Compound, Space group, Theory, Remark, Mixing enthalpy with respect to P-3 K2TeO3 and P-3 Na2TeO3 [meV/atom]
KNaTeO3, P3, LDA, doubtful: it includes the strain energy of another functional's geometry, 18.56
KNa3Te2O6, "P-3, No. 147", PBEsol, doubtful: the cell and its end members may not have kept one structure, 17.93